Simulation summary

Compound, Space group, Theory, Remark, Result
benjaminite (Ag₃Bi₇S₁₂), -, DFT (r2SCAN), -, closest Ag–S contact distance 2.54 Å; closest Bi–S contact distance 2.60 Å
rhombohedral Cr₃Na₃Se₈V, R3̄m, DFT (r2SCAN), -, 3d-projected local density of states at the Fermi level per eV per chromium atom 0.046; 3d-projected local density of states at the Fermi level per eV per vanadium atom 1.65; 4p-projected local density of states at the Fermi level per eV per selenium atom 0.27
TaNbW2S8, Pmm2, r2SCAN+rVV10, -, ε1 at 633 nm 10; imaginary dielectric function ε2(633 nm) 0.57
tetragonal RbCmS₄, P4/nbm, r2SCAN+rVV10, -, S NQCC (absolute value) 43.0 MHz; highest S NQR frequency 21.5 MHz
La5Ru2Ir, I4/mcm, DFT (r2SCAN), -, "unscreened Drude plasma energy 2.65 eV; minimum principal-axis bare plasma energy ħω_p,min 2.49 eV; energy of the lowest-lying plasmon 10.72 eV; plasmonic figure of merit −ε′/ε″ at 633 nm 0.14; fraction of incident sunlight absorbed by an opaque specimen 37 %; visible light transmittance of a 10 nm film 17 %"
tetragonal La₂P₄Pd₃, P4̄m2, DFT (r2SCAN), -, wavelength of the dip in reflectivity 700 nm; R at the reflectance dip 35 %
triclinic Ba₄Co₃NbO₁₂, P1, r2SCAN+U, -, VB1–VB2 splitting in the spin channel of the VBM 0.05 eV
orthorhombic Ge₂Y₃Zn₉, Immm, DFT (r2SCAN), -, interband contribution to ε2 at 3 eV 15; interband contribution to ε2 at 5 eV 8.1
YWN3, R3c, DFT (r2SCAN), -, calculated minimum vertical gap between the valence and conduction bands 1.97 eV; calculated E_gap with SO coupling 1.72 eV
hexagonal AuBaO₂, P6₃/mmc, hybrid DFT (HSE06), -, calculated minimum vertical gap between the valence and conduction bands 0.58 eV
tetragonal NiOTe, P4/nmm, DFT (r2SCAN), -, closest Ni–O contact distance 2.02 Å; closest Ni–Te contact distance 2.60 Å
CsKCaI4, I4mm, r2SCAN shifted to the HSE06 gap + spin-orbit coupling, -, refractive index for 589 nm light polarised normal to the c axis 1.81; index of refraction for c-polarized light (589 nm) 1.82
tetragonal Cu₂NdO₂Se₂Tb, P4mm, DFT (r2SCAN), -, ΔEf -2.17 eV atom⁻¹
La4C2N5, C2/m, DFT (r2SCAN), -, maximum ρλ over the transport axes 88.3 ×10⁻¹⁶ Ω m²
Ba2Pd4Zn3Sn, P-4m2, DFT (r2SCAN), -, ε1 at 633 nm -8.7; imaginary dielectric function ε2(633 nm) 13
SrLaSn2, P4/mmm, DFT (r2SCAN), -, electronic DOS at the Fermi energy 0.54 per eV per atom
tetragonal SbZr₂, I4/mmm, DFT (r2SCAN), -, interband contribution to ε2 at 3 eV 11; interband contribution to ε2 at 5 eV 11
tetragonal CaMg₉Pt₂, I4₁/amd, DFT (r2SCAN), -, calculated E_gap with SO coupling 0.00 eV
orthorhombic BaIn₂Ir, Cmcm, DFT (r2SCAN), -, number of 5p electrons per barium atom in filled states 5.9; Ba 5p-band center vs. EF (occupied states) -13.60 eV; number of 5d electrons per iridium atom in filled states 8.3; Ir 5d-band center vs. EF (occupied states) -2.03 eV; number of 5s electrons per indium atom in filled states 1.3; In 5s-band center vs. EF (occupied states) -5.58 eV
SmBiO3, C2/m, DFT (r2SCAN), 4f levels left out, calculated bandgap energy 2.72 eV
AlCrCl6, C2, r2SCAN+U+rVV10, -, magnetisation μ0M 0.20 T
monoclinic La₃N₆NbY₂, C2/m, DFT (r2SCAN), -, plasma frequency 4.06 eV; RMS Fermi velocity 6.51 ×10⁵ m/s; figure of merit ρ0λ 20.0 ×10⁻¹⁶ Ω m²; smallest principal plasma frequency 4.01 eV; maximum Drude plasma frequency 4.14 eV; product of resistivity and electron mean free path along the most favourable axis 19.5 ×10⁻¹⁶ Ω m²
trigonal Pt₂ScZn₂Zr, P3̄m1, DFT (r2SCAN), -, interband contribution to ε2 at 3 eV 13; interband contribution to ε2 at 5 eV 7.3
orthorhombic Ni₃Pd₃Sn₂, Pmmm, DFT (r2SCAN), -, interband contribution to ε2 at 0.5 eV 45; interband contribution to ε2 at 0.75 eV 60; interband contribution to ε2 at 1 eV 83; interband contribution to ε2 at 1.25 eV 61; interband contribution to ε2 at 1.5 eV 46; interband contribution to ε2 at 2 eV 27
tetragonal Br₂Cs₂F₄Pt, I4/mmm, r2SCAN+rVV10, -, average Bader volume of Cs 34.7 Å^3; average Bader volume of Pt 13.3 Å^3; average Bader volume of Br 32.4 Å^3; average Bader volume of F 15.3 Å^3
cubic Ba₂PdRhZn₆, Fm3̄m, DFT (r2SCAN), -, electronic DOS at the Fermi energy 0.31 per eV per atom
WFeRuIr, Pmmm, DFT (r2SCAN), -, abs(m_spin) on Fe (SOC) 2.63 μ_B
trigonal BaCaN, P3m1, r2SCAN+rVV10, -, average Bader volume of Ba 33.4 Å^3; average Bader volume of Ca 31.1 Å^3; average Bader volume of N 21.4 Å^3
SrCaPCl, P3m1, r2SCAN+rVV10 shifted to the HSE06 gap, -, zero-frequency electronic refractive index 2.13; optical permittivity ε_opt 4.55; 589 nm refractive index 2.32; double refraction at long wavelengths 0.050; birefringence at 589 nm 0.116; Abbe no. 6.2
BaIr2AsP, I4mm, DFT (r2SCAN), -, unscreened Drude plasma energy 4.17 eV; energy of the lowest-lying plasmon 14.43 eV; fraction of incident sunlight absorbed by an opaque specimen 56 %; visible light transmittance of a 10 nm film 39 %; width of the energy range where the principal components of Re ε differ in sign 0.00 eV; mean imaginary part of the interband dielectric function from 800 to 2500 nm 9.0
Ta3InB2, P63/mmc, DFT (r2SCAN), -, density of states at the Fermi level with spin-orbit coupling 0.28 per eV per atom
tetragonal CuIn₄Pd, P4/mmm, DFT (r2SCAN), -, number of 5p electrons per indium atom in filled states 2.0; In 5p-band center vs. EF (occupied states) -3.27 eV